ωB97M-V//r2SCAN+rVV10 run on fivefold-coordinated site on ScF3(100), reaction Sc* + 3 F* + 2 Sn(acac)2(g) → Sc vacancy + ScF(acac)2(g) + 2 SnF(acac)(g) at a top Sc atom (originally bonded to 5 F), 1.62 nm² surface cell (remark: r2SCAN+rVV10 missed its lab check on which materials etch; the vacancy's form may be peculiar to r2SCAN+rVV10) finished: energy change of the overall reaction per etched atom = 3.83 eV
RPBE//r2SCAN+rVV10 run on β-ZrF4(100), reaction Zr* + 4 F* + 4 HBr(g) → Zr vacancy + ZrBr4(g) + 4 HF(g) at a top Zr atom (originally bonded to 6 F), 1.54 nm² cell (remark: r2SCAN+rVV10 missed its lab check on which materials etch) finished: energy change of the overall reaction per etched atom = 1.58 eV
r2SCAN+rVV10 run on LaF3(0001) surface, reaction La* + 3 F* + THF(g) → La vacancy + LaF3(THF)(g) at a top La atom (originally bonded to 9 F), 1.33 nm² surface cell (remark: not checked against measurements) finished: energy change of the overall reaction per etched atom = 5.28 eV
rev-vdW-DF2//r2SCAN+rVV10 run on (0001) surface of fluorinated α-Al2O3, 15.3 F atoms/nm², reaction Al* + 3 F* + 3 HCOOH(g) → Al vacancy + Al(HCOO)3(g) + 3 HF(g) at a top Al atom (originally bonded to 3 O and 3 F), 1.37 nm² surface cell (remark: r2SCAN+rVV10 missed its lab check on which materials etch) finished: energy change of the overall reaction per etched atom = 4.02 eV
r2SCAN+rVV10 run on AlF3 in the amorphous phase, reaction Al* + 3 F* + 2 SiI4(g) → Al vacancy + AlFI2(g) + 2 SiFI3(g) at a top Al atom (originally bonded to 5 F), 1.39 nm² surface cell (remark: this method missed its lab check on which materials etch; one site of one small amorphous model) finished: energy change of the overall reaction per etched atom = 3.89 eV
HSE06-D3(BJ)//r2SCAN+rVV10 run on fluorinated monoclinic ZrO2(-111) surface at a F coverage of 18.0 nm⁻², reaction Zr* + 4 F* + 3 C2H6(g) → Zr vacancy + ZrF(C2H5)3(g) + 3 HF(g) at a top Zr atom (originally bonded to already come out onto the surface, 6.4 Å from its site, and has 6 F), for a reconstructed variant of the surface, lateral cell area 1.33 nm² (remark: r2SCAN+rVV10 missed its lab check on which materials etch; the surface has many rebuilt forms, and lower ones may exist; the surface is metastable, as it has a lower form) finished: energy change of the overall reaction per etched atom = 9.74 eV
r2SCAN+rVV10 run on fluorinated monoclinic HfO2(-111), with 18.3 F per nm², reaction Hf* + 4 F* + HCl(g) → Hf vacancy + HfF3Cl(g) + HF(g) at a top Hf atom (originally bonded to already come out onto the surface, 6.3 Å from its site, and has 6 F), in a rebuilt form of the surface, 1.31 nm² cell (remark: this method missed its lab check on which materials etch; the surface has many rebuilt forms, and lower ones may exist; the surface is metastable, as it has a lower form) finished: energy change of the overall reaction per etched atom = 3.03 eV
r2SCAN+rVV10 run on β-ZrF4(100) carrying one extra ZrF4 formula unit, reaction Zr* + 4 F* + Zn(C2H5)2(g) → ZrF3(C2H5)(g) + ZnF(C2H5)(g) at the added Zr atom (originally bonded to 6 F), 1.54 nm² surface cell (remark: this method missed its lab check on which materials etch) finished: energy change of the overall reaction per etched atom = 3.15 eV
RPBE//r2SCAN+rVV10 run on MgF2(110) surface, reaction Mg* + 2 F* + 2 Hacac(g) → Mg vacancy + Mg(acac)2(g) + 2 HF(g) at a top Mg atom (originally bonded to 5 F), 1.58 nm² surface cell (remark: r2SCAN+rVV10 missed its lab check on which materials etch) finished: energy change of the overall reaction per etched atom = 3.16 eV
rev-vdW-DF2//r2SCAN+rVV10 run on fluorinated wurtzite ZnO(10-10) with 11.9 F/nm², reaction Zn* + 2 F* + CH3COOH(g) → Zn vacancy + ZnF(CH3COO)(g) + HF(g) at a top Zn atom (originally bonded to 4 F and 1 O), 1.34 nm² surface cell (remark: r2SCAN+rVV10 missed its lab check on which materials etch; the surface is metastable, as it has a lower form) finished: energy change of the overall reaction per etched atom = 2.08 eV
rev-vdW-DF2//r2SCAN+rVV10 run on fluorinated (111)-oriented slab of bixbyite In2O3 with 3.4 × 10¹⁴ fluorine atoms per cm², reaction In* + 3 F* + CH3OH(g) → In vacancy + InF2(OCH3)(g) + HF(g) at a top In atom (originally bonded to 3 O and 3 F), 1.78 nm² surface cell (remark: r2SCAN+rVV10 missed its lab check on which materials etch) finished: energy change of the overall reaction per etched atom = 5.77 eV
RPBE//r2SCAN+rVV10 run on fivefold-coordinated site on GaF3(01-12), reaction Ga* + 3 F* + SiCl4(g) → Ga vacancy + GaF2Cl(g) + SiFCl3(g) at a top Ga atom (originally bonded to 5 F), 2.01 nm² surface cell (remark: r2SCAN+rVV10 missed its lab check on which materials etch) finished: energy change of the overall reaction per etched atom = 1.42 eV
r2SCAN+rVV10 run on SnF4(001) surface, reaction Sn* + 4 F* + 2 Sn(acac)2(g) → Sn vacancy + SnF2(acac)2(g) + 2 SnF(acac)(g) at a top Sn atom (originally bonded to 6 F), 1.65 nm² surface cell (remark: this method missed its lab check on which materials etch) finished: energy change of the overall reaction per etched atom = 3.06 eV
HSE06-D3(BJ)//r2SCAN+rVV10 run on HfF4 (bulk) (space group C2/c), etch reaction HfF4(s) + CH3OH(g) → HfF3(OCH3)(g) + HF(g) (remark: only r2SCAN+rVV10 has a lab check's verdict) finished: energy change of the overall reaction per etched atom = 2.70 eV
HSE06-D3(BJ)//r2SCAN+rVV10 run on NiCl2(10-14) surface, reaction Ni* + 2 Cl* + HBr(g) → Ni vacancy + NiClBr(g) + HCl(g) at a top Ni atom (originally bonded to 5 Cl), 1.44 nm² surface cell (remark: r2SCAN+rVV10 missed its lab check on which materials etch) finished: energy change of the overall reaction per etched atom = 3.15 eV
HSE06-D3(BJ)//r2SCAN+rVV10 run on ZnF2 (bulk) (space group P42/mnm), etch reaction ZnF2(s) + 2 Hacac(g) → Zn(acac)2(g) + 2 HF(g) (remark: only r2SCAN+rVV10 has a lab check's verdict) finished: energy change of the overall reaction per etched atom = 1.48 eV